Calculated properties

* SnGeSSe (P21/m), 2D slab, 2 ML: rev-vdW-DF2 IP 4.88 eV